Computed values

| crystal | case | functional | remark | enthalpy relative to the separated reactants at 298 K [kJ/mol] |
|---|---|---|---|---|
| reactant-side complex along the gas-phase abstraction path from IrCl(CO)$_3$ + SiCl$_3$ to Ir(CO)$_3$ + SiCl$_4$ | doublet | PW6B95-D3(BJ)//ωB97X-D3(BJ) | not checked against measurements; strong spin-orbit coupling is left out | -151.2 |
| reactant complex of the gas-phase reaction Hf(N(CH3)2)3Cp + Si(NH2)4 → Hf(N(CH3)2)2(NH2)Cp + Si(NH2)3(N(CH3)2) | singlet; second reactant: a molecular model of an amino group; surface modeled: silicon nitride | PW6B95-D3(BJ)//ωB97X-D3(BJ) | not checked against measurements | -29.1 |
| product complex (PC) for the ligand exchange WBr5(g) + SiH(CH3)3(g) → WHBr4(g) + SiBr(CH3)3(g) | S = 1/2 | ωB97M-V//ωB97X-D3(BJ) | not checked against measurements; strong spin-orbit coupling is left out | -75.1 |
| reactant complex (RC) of the protolysis Hf(CH$_3$O)$_2$(NH$_2$)$_2$(g) + NH$_3$(g) → Hf(CH$_3$O)(NH$_2$)$_3$(g) + CH$_3$OH(g) | singlet | ωB97M-V//ωB97X-D3(BJ) | not checked against measurements | -60.9 |
| reactant complex of the gas-phase protolysis Hf(N(CH3)2)3Cp + N2H4 → Hf(N(CH3)2)2(NH2NH)Cp + HN(CH3)2 | singlet | ωB97M-V//ωB97X-D3(BJ) | not checked against measurements | -43.4 |
| YCl$_3$···SiH$_3$N(CH$_3$)$_2$ reactant complex on the gas-phase ligand-exchange pathway to Y(N(CH$_3$)$_2$)Cl$_2$ + SiH$_3$Cl | singlet | PW6B95-D3(BJ)//ωB97X-D3(BJ) | not checked against measurements | -139.2 |
| an intermediate of the gas-phase protolysis IrF6 + PH3 → Ir(PH2)F5 + HF | quartet, whose only reacting bonds are the old Ir-F and the new H-F | PBE0-D3(BJ)//ωB97X-D3(BJ) | not checked against measurements; strong spin-orbit coupling is left out | -27.6 |
| product complex of the gas-phase protolysis TaH2Cp2I + HI → TaHCp2I2 + H2 | singlet | PBE0-D3(BJ)//ωB97X-D3(BJ) | not checked against measurements | -74.3 |
| product complex of the gas-phase abstraction Cu(acac)2 + NH2 → Cu(CH3C(O)CHC(CH2)O)(acac) + NH3 | triplet; acac: acetylacetonate | r2SCAN-D4//ωB97X-D3(BJ) | not checked against measurements | -89.6 |
| reactant complex of the gas-phase protolysis MoH2Cp2 + H2O2 → MoH(OOH)Cp2 + H2 | singlet | PBE0-D3(BJ)//ωB97X-D3(BJ) | not checked against measurements | -34.1 |
| intermediate of the gas-phase oxidative addition Rh(EtCp) + PH3 → RhH(EtCp)(PH2) | triplet, with both the old and the new bonds | r2SCAN-D4//ωB97X-D3(BJ) | not checked against measurements | -159.2 |
| the reactant complex of the gas-phase protolysis YCl3 + HN(CH3)2 → Y(N(CH3)2)Cl2 + HCl | singlet | r2SCAN-D4//ωB97X-D3(BJ) | not checked against measurements | -160.9 |
| the reactant complex of the gas-phase abstraction Co(tmeda)Cl2 + OH → Co(CH3N(CH3)CH2CHN(CH3)CH3)Cl2 + H2O | triplet; tmeda: tetramethylethylenediamine | PBE0-D3(BJ)//ωB97X-D3(BJ) | not checked against measurements; spin-contaminated | -120.3 |
| post-reaction complex of the gas-phase protolysis Co(CH$_2$CHCH$_2$)(CO)$_3$ + H$_2$O$_2$ → Co(OOH)(CO)$_3$ + CH$_3$CHCH$_2$ | singlet | ωB97M-V//ωB97X-D3(BJ) | not checked against measurements | -13.1 |
| reactant complex (RC) of the protolysis SiHCl$_2$OH(g) + H$_2$O(g) → SiCl$_2$(OH)$_2$(g) + H$_2$(g) | singlet | PW6B95-D3(BJ)//ωB97X-D3(BJ) | not checked against measurements | -27.2 |
| the reactant complex of the gas-phase protolysis AlH(CH3)2 + HN(CH3)2 → Al(N(CH3)2)(CH3)2 + H2 | singlet | r2SCAN-D4//ωB97X-D3(BJ) | not checked against measurements | -123.7 |